monoclinic Mn3Ni2Zn in #12; r²SCAN; G-modulus 67 GPa; Young's modulus of elasticity 171 GPa